Calculated properties

According to LAK on r2SCAN geometries, an O atom (bonded to 2 Ga and 1 Zn at 1.83 to 2.03 Å) in amorphous InGaZnO4 (cooled at 270 K/ps) (defect-free, quenched sample 8) (remark: such values missed their lab check; a learned potential made the glass) has a ¹⁷O QCC (C_Q) of 4.01 MHz.